Relaxed structures from a DFT study of these cases:
- SiH3(NSi2H6) adsorbed on a full inhibitor layer of aniline (bound by aniline → C6H6N* + ½ H2; 2.7 per nm²) on bare W(110)
- the reaction SiH3(NSi2H6) → SiH3* + NSi2H6* at a full inhibitor layer of aniline (bound by aniline → C6H6N* + ½ H2; 2.7 per nm²) on bare W(110)
- the reaction [C6H5N]H* + SiH3(NSi2H6) → [C6H5N]SiH3* + disilazane at a full inhibitor layer of aniline (bound by aniline → C6H6N* + ½ H2; 2.7 per nm²) on bare W(110)
- the reaction SiH3(NSi2H6) → SiH2(NSi2H6)* + H* at a full inhibitor layer of aniline (bound by aniline → C6H6N* + ½ H2; 2.7 per nm²) on bare W(110)
- the reaction SiH3(NSi2H6) → SiH3(NSi2H6)* (between the inhibitors) at a full inhibitor layer of aniline (bound by aniline → C6H6N* + ½ H2; 2.7 per nm²) on bare W(110)
- SiH3(NSi2H6) adsorbed on a full inhibitor layer of aniline (bound by aniline → C6H6N* + ½ H2; 2.7 per nm²), less one molecule per cell, on bare W(110)
- the reaction SiH3(NSi2H6) → SiH2(NSi2H6)* + H* at a full inhibitor layer of aniline (bound by aniline → C6H6N* + ½ H2; 2.7 per nm²), less one molecule per cell, on bare W(110)

They can include metastable forms and reference structures, such as a clean host or a free molecule. Learned potentials proposed many of the starting structures, and made any amorphous part.

A slab (C18H27N4Si3W84), relaxed in r2SCAN+rVV10 with the first 42 atoms held:
136
Lattice="12.9382 0 0 -5.9863 11.47 0 0 0 25" pbc="T T F"
W 3.862 0.273 6
W 11.586 0.819 6
W 6.373 1.365 6
W 1.159 1.912 6
W 8.883 2.458 6
W 3.669 3.004 6
W -1.545 3.55 6
W 6.179 4.096 6
W 0.965 4.643 6
W 8.69 5.189 6
W 3.476 5.735 6
W -1.738 6.281 6
W 5.986 6.827 6
W 0.772 7.374 6
W 8.497 7.92 6
W 3.283 8.466 6
W -1.931 9.012 6
W 5.793 9.558 6
W 0.579 10.104 6
W -4.635 10.651 6
W 3.09 11.197 6
W 0 0 8.235
W 7.724 0.546 8.235
W 2.51 1.092 8.235
W 10.235 1.639 8.235
W 5.021 2.185 8.235
W -0.193 2.731 8.235
W 7.531 3.277 8.235
W 2.317 3.823 8.235
W 10.042 4.37 8.235
W 4.828 4.916 8.235
W -0.386 5.462 8.235
W 7.338 6.008 8.235
W 2.124 6.554 8.235
W -3.09 7.101 8.235
W 4.635 7.647 8.235
W -0.579 8.193 8.235
W 7.145 8.739 8.235
W 1.931 9.285 8.235
W -3.283 9.832 8.235
W 4.441 10.378 8.235
W -0.772 10.924 8.235
W 3.874 0.273 10.442
W 3.284 8.447 10.445
W 0.588 10.103 10.431
W 3.118 11.165 10.417
W 11.596 0.834 10.457
W 6.358 1.364 10.462
W 1.153 1.917 10.526
W 8.895 2.469 10.482
W 3.645 3.009 10.484
W -1.536 3.566 10.462
W 6.2 4.087 10.461
W 0.971 4.639 10.493
W 8.69 5.197 10.468
W 3.458 5.743 10.488
W -1.764 6.279 10.467
W 5.992 6.817 10.464
W 0.748 7.384 10.451
W 8.476 7.918 10.476
W -1.931 9.019 10.483
W 5.806 9.549 10.512
W -4.623 10.658 10.504
W 7.844 0.505 12.574
W 10.283 1.642 12.596
W 4.854 4.859 12.633
W -0.577 8.263 12.63
W -3.272 9.843 12.632
W 4.407 10.389 12.587
W 2.636 1.075 12.714
W 5.028 2.155 12.656
W -0.175 2.759 12.684
W 7.479 3.276 12.698
W -0.432 5.514 12.66
W 7.334 6.007 12.71
W 2.077 6.572 12.655
W -3.11 7.128 12.704
W 4.634 7.618 12.721
W 7.102 8.735 12.677
W 1.925 9.242 12.673
W -0.69 10.934 12.704
W 12.802 0.01 12.818
W 2.263 3.9 12.845
W 10.007 4.328 12.769
H 9.166 2.942 13.659
N 6.308 2.18 14.35
H -0.205 5.566 14.449
N 2.645 5.584 14.412
C 6.65 0.789 14.546
N 0.996 3.072 14.455
H -3.089 7.438 14.487
C 4.024 5.98 14.582
C -5.036 10.331 14.609
C -3.692 11.017 14.589
C 8.062 0.495 14.734
C 1.032 1.665 14.67
Si -1.658 6.449 14.728
C 2.454 10.544 14.681
C 2.32 1.009 14.83
C 4.944 4.879 14.816
C 0.063 9.886 14.818
C 6.359 5.199 14.877
C 6.828 6.54 14.93
C 4.424 7.344 14.896
C 5.842 7.624 14.861
C 1.479 9.497 14.863
C -0.358 11.266 14.859
C -0.196 0.997 15.007
H 7.952 9.295 14.955
H 3.474 10.336 15.027
H -2.907 10.477 15.127
C 6.732 11.063 15.066
H 6.086 2.674 15.214
H 0.583 3.617 15.21
H 8.682 1.197 15.287
H 11.895 1.587 15.341
Si 9.97 4.077 15.334
H 7.027 4.454 15.289
H 2.087 5.566 15.265
H 6.124 8.553 15.341
H -0.625 9.176 15.26
H 4.756 0.087 15.433
H 4.553 4.024 15.36
H 3.739 8.016 15.397
H 7.761 6.725 15.451
H -0.945 7.498 15.537
H 1.729 8.634 15.473
H 5.894 10.545 15.513
H 3.009 1.429 15.557
H 10.696 2.874 15.891
H 8.64 3.858 16.004
N -2.249 5.494 16.054
Si -2.257 6.014 17.689
H -2.982 7.307 17.852
H -0.885 6.215 18.235
H 9.996 4.984 18.512

A slab (C18H27N4Si3W84), relaxed in r2SCAN+rVV10 with the first 42 atoms held:
136
Lattice="12.9382 0 0 -5.9863 11.47 0 0 0 25" pbc="T T F"
W 3.862 0.273 6
W 11.586 0.819 6
W 6.373 1.365 6
W 1.159 1.912 6
W 8.883 2.458 6
W 3.669 3.004 6
W -1.545 3.55 6
W 6.179 4.096 6
W 0.965 4.643 6
W 8.69 5.189 6
W 3.476 5.735 6
W -1.738 6.281 6
W 5.986 6.827 6
W 0.772 7.374 6
W 8.497 7.92 6
W 3.283 8.466 6
W -1.931 9.012 6
W 5.793 9.558 6
W 0.579 10.104 6
W -4.635 10.651 6
W 3.09 11.197 6
W 0 0 8.235
W 7.724 0.546 8.235
W 2.51 1.092 8.235
W 10.235 1.639 8.235
W 5.021 2.185 8.235
W -0.193 2.731 8.235
W 7.531 3.277 8.235
W 2.317 3.823 8.235
W 10.042 4.37 8.235
W 4.828 4.916 8.235
W -0.386 5.462 8.235
W 7.338 6.008 8.235
W 2.124 6.554 8.235
W -3.09 7.101 8.235
W 4.635 7.647 8.235
W -0.579 8.193 8.235
W 7.145 8.739 8.235
W 1.931 9.285 8.235
W -3.283 9.832 8.235
W 4.441 10.378 8.235
W -0.772 10.924 8.235
W 3.875 0.276 10.44
W 3.286 8.447 10.448
W 0.59 10.102 10.43
W 3.116 11.166 10.421
W 11.592 0.838 10.461
W 6.358 1.361 10.465
W 1.152 1.92 10.528
W 8.895 2.467 10.49
W 3.644 3.009 10.484
W -1.536 3.567 10.465
W 6.206 4.078 10.467
W 0.974 4.642 10.494
W 8.692 5.193 10.472
W 3.46 5.743 10.487
W -1.759 6.283 10.453
W 5.993 6.813 10.464
W 0.751 7.388 10.453
W 8.472 7.926 10.468
W -1.928 9.023 10.48
W 5.804 9.549 10.516
W -4.625 10.661 10.5
W 7.849 0.521 12.58
W 10.263 1.671 12.614
W 4.85 4.853 12.64
W -0.415 5.529 12.643
W -0.591 8.254 12.643
W -3.276 9.86 12.633
W 4.412 10.404 12.585
W 2.635 1.076 12.712
W 5.036 2.151 12.657
W -0.182 2.747 12.68
W 7.508 3.262 12.73
W 9.983 4.312 12.728
W 7.323 5.981 12.691
W 2.084 6.569 12.668
W -3.117 7.167 12.662
W 4.639 7.613 12.722
W 7.099 8.735 12.674
W 1.933 9.232 12.672
W -0.687 10.922 12.707
W 12.805 0.007 12.827
W 2.27 3.899 12.84
N 6.29 2.117 14.368
N 1.007 3.082 14.44
N 2.662 5.57 14.419
C 6.638 0.719 14.546
H -0.338 5.518 14.458
Si -2.056 5.902 14.507
H -3.174 7.271 14.467
H 9.978 4.369 14.564
C 4.044 5.962 14.593
C -5.049 10.347 14.618
C -3.702 11.026 14.591
C 8.061 0.462 14.74
C 1.033 1.68 14.672
C 0.123 9.777 14.73
C 2.493 10.524 14.677
C 2.318 1.018 14.829
C 4.962 4.858 14.821
C 5.858 7.61 14.845
C -0.357 11.16 14.84
C 6.384 5.176 14.854
C 6.846 6.525 14.899
C 4.439 7.33 14.895
C 1.552 9.445 14.851
C -0.201 1.02 15.009
H 7.936 9.31 14.962
H 3.519 10.339 15.023
H -0.548 9.018 15.145
H -2.918 10.483 15.125
C 6.718 11.082 15.07
H 6.054 2.6 15.236
H 0.616 3.64 15.195
H 8.66 1.182 15.291
H 11.888 1.614 15.326
H 7.061 4.431 15.262
H 2.106 5.546 15.273
H 6.145 8.532 15.336
H 4.578 4.002 15.368
H 7.773 6.717 15.419
H 3.762 7.998 15.412
H 1.817 8.59 15.463
H 5.881 10.566 15.521
H -1.197 11.4 15.485
H 3.013 1.434 15.554
N -1.953 6.094 16.247
H -2.278 8.744 16.436
H -1.161 3.599 16.503
Si -1.026 4.935 17.137
H 8.809 7.396 17.139
Si -2.647 7.454 17.069
H 0.429 5.264 17.154
H -1.501 4.859 18.538
H -2.114 7.45 18.455

A slab (C18H27N4Si3W84), relaxed in r2SCAN+rVV10 with the first 42 atoms held:
136
Lattice="12.9382 0 0 -5.9863 11.47 0 0 0 25" pbc="T T F"
W 3.862 0.273 6
W 11.586 0.819 6
W 6.373 1.365 6
W 1.159 1.912 6
W 8.883 2.458 6
W 3.669 3.004 6
W -1.545 3.55 6
W 6.179 4.096 6
W 0.965 4.643 6
W 8.69 5.189 6
W 3.476 5.735 6
W -1.738 6.281 6
W 5.986 6.827 6
W 0.772 7.374 6
W 8.497 7.92 6
W 3.283 8.466 6
W -1.931 9.012 6
W 5.793 9.558 6
W 0.579 10.104 6
W -4.635 10.651 6
W 3.09 11.197 6
W 0 0 8.235
W 7.724 0.546 8.235
W 2.51 1.092 8.235
W 10.235 1.639 8.235
W 5.021 2.185 8.235
W -0.193 2.731 8.235
W 7.531 3.277 8.235
W 2.317 3.823 8.235
W 10.042 4.37 8.235
W 4.828 4.916 8.235
W -0.386 5.462 8.235
W 7.338 6.008 8.235
W 2.124 6.554 8.235
W -3.09 7.101 8.235
W 4.635 7.647 8.235
W -0.579 8.193 8.235
W 7.145 8.739 8.235
W 1.931 9.285 8.235
W -3.283 9.832 8.235
W 4.441 10.378 8.235
W -0.772 10.924 8.235
W 3.659 3.021 10.45
W 3.282 8.444 10.436
W 0.59 10.095 10.436
W 3.863 0.266 10.466
W 11.605 0.845 10.468
W 6.361 1.354 10.467
W 1.161 1.923 10.456
W 8.884 2.463 10.487
W -1.559 3.57 10.475
W 6.208 4.072 10.461
W 0.969 4.636 10.483
W 8.686 5.195 10.469
W 3.461 5.747 10.488
W -1.752 6.291 10.461
W 5.999 6.82 10.472
W 0.754 7.375 10.462
W 8.478 7.947 10.492
W -1.928 9.026 10.485
W 5.789 9.542 10.505
W -4.638 10.65 10.477
W 3.122 11.183 10.452
W 7.835 0.517 12.632
W 2.569 1.138 12.563
W 5.037 2.139 12.646
W 4.862 4.827 12.621
W -0.585 8.23 12.642
W 4.403 10.353 12.577
W 12.895 0.015 12.692
W 10.247 1.69 12.728
W -0.137 2.783 12.701
W 7.492 3.236 12.703
W 9.949 4.396 12.652
W -0.405 5.501 12.7
W 7.32 5.994 12.676
W 2.104 6.541 12.668
W -3.081 7.171 12.669
W 4.642 7.626 12.744
W 1.95 9.232 12.662
W -0.695 10.886 12.718
W 2.301 3.825 12.794
W 7.126 8.752 12.765
W -3.299 9.873 12.774
H 11.065 0.244 13.647
N 6.203 2.005 14.391
N 1.301 2.536 14.387
N 2.64 5.469 14.41
H -0.27 5.527 14.511
H -3.278 7.101 14.476
C 6.558 0.603 14.551
C 1.349 1.085 14.575
H 10.198 1.928 14.601
Si -1.668 3.194 14.611
C 4.019 5.856 14.602
Si -1.905 6.129 14.649
C 0.08 9.655 14.676
C 2.575 0.347 14.77
C 7.963 0.351 14.813
C 4.941 4.758 14.793
C 6.366 5.062 14.768
C -4.689 9.657 14.835
C 2.423 10.438 14.797
C -0.423 11.032 14.832
C 0.122 0.397 14.878
C 6.841 6.408 14.871
C 4.426 7.221 14.9
C 5.849 7.486 14.862
C 1.507 9.343 14.853
C -3.421 10.368 14.938
C 7.032 10.452 14.898
H 3.434 0.903 15.122
H 7.033 4.292 15.149
N 10.263 4.568 15.119
H -0.594 8.884 15.071
H 3.441 10.263 15.15
H 2.063 5.474 15.25
H 12.244 0.945 15.32
H 6.08 2.504 15.273
H 1.141 3.018 15.273
H 4.571 3.871 15.295
H 8.25 8.687 15.32
H 6.134 10.037 15.333
H 8.529 1.089 15.362
H 7.749 6.574 15.436
H 3.764 7.881 15.448
H 6.139 8.36 15.421
H 1.767 8.454 15.416
H -2.663 9.911 15.563
H -1.207 11.234 15.55
H -1.008 2.808 15.912
H -1.55 6.793 15.947
H 8.434 3.242 16.525
Si 9.421 4.352 16.625
H 8.718 5.597 17.014
H 10.377 4.005 17.708
